spin-polarised G0W0@HSE06 (with PBE+U's spin-orbit coupling added) run on CaIrO3-type NaNiF₃ finished: CBM spin splitting (G0W0+SOC, HSE06 starting point) = 0.00 eV, QP band gap E_g (G0W0/HSE06, with SOC) = 8.68 eV, onset of unoccupied d states measured from E_C (G0W0+SOC, HSE06 starting point) = 0.72 eV